DFT results

GGA-PBEsol gives the (0 1 0) orthorhombic In$_2$AlAs$_2$Sb surface (Imm2, orthorhombic) (4.3 Å film) an ionization potential (IP) of 4.8 eV. HSE06@PBE predicts that a neutral Ge-on-Si antisite (site 3 of 4) in Ge3Si7 (C2) (30-atom cell) has a theoretical widest band gap in the vicinity of the Fermi level of 1.095 eV and a theoretical E$_{LUMO}$ − E$_{HOMO}$ of 1.095 eV. Experimentally, Si0.70Ge0.30 (alloy, amorphous) has an optical gap of 1.5 eV (film, hydrogenated amorphous alloy). GGA-PBE predicts that nitrogen on the oxygen site (site 6 of 6) in monoclinic TaNbO$_5$ (P2/m, monoclinic) (5% N) has a total spin moment per cell of 1.002 Bohr magnetons and a largest atomic spin magnetic moment of 0.474 Bohr magnetons. rev-vdW-DF2 predicts that CdI2-type FeBr$_2$ (P-3m1, trigonal) has a DOS within ~0.2 eV of E$_F$ of 0.942 states/eV per atom, a mean Fermi velocity ⟨v$_F$⟩ of 1.228 10⁵ m/s, a spin polarisation near the Fermi level of -100 % and a largest atomic spin magnetic moment of 3.451 Bohr magnetons. Experimentally, it has an ordered moment of 4.4 μB (CdI2 type, for Fe, extrapolated to 0 K). r²SCAN predicts that gold on the magnesium site in rhombohedral MgSiN$_2$ (R-3m, rhombohedral) (1 in 7) has an energy of substitution of 7.5 eV. PBE+D3(BJ) predicts that a nanosheet of 1T-HfS$_2$ (P-3m1, trigonal) (3 layers) has an electron band mass of 0.44 m₀. HSE06@PBE predicts that a neutral H interstitial in AlF3 (Pm-3m) (32-atom cell) has a theoretical widest band gap in the vicinity of the Fermi level of 6.116 eV, a theoretical E$_{LUMO}$ − E$_{HOMO}$ of 6.116 eV, a total spin moment per cell of 1 Bohr magnetons and a largest atomic spin magnetic moment of 0.273 Bohr magnetons. In the lab, undoped AlF3 (R-3c) shows a band gap of 11.0 eV (approximate value). GGA-PBEsol predicts that trigonal ordered Cd$_{0.5}$Zn$_{0.5}$Se (P3m1, trigonal) has an enthalpy of formation of -0.6 eV/atom. HSE06 predicts that gallium on the germanium site (site 1 of 2) in orthorhombic HfGe$_2$SiO$_8$ (Pmmm, orthorhombic) (1 in 6) (remark: doubtful) has a total spin moment per cell of 0.000 Bohr magnetons and a largest atomic spin magnetic moment of 0.000 Bohr magnetons. LDA+SOC gives HfSnTe3S (Pm) (remark: doubtful) a DOS within ~0.2 eV of E$_F$ of 0.325 states/eV per atom. PW91 gives a (11-20)-oriented film of MgTe (about 9 Å thick, with S for the outermost Te) an ionization potential (IP) of 6.0 eV. LDA gives Zn3Cd5S4Se2Te2 (Cm) (remark: doubtful: it includes the strain energy of another functional's geometry) an enthalpy of formation of -0.6 eV/atom.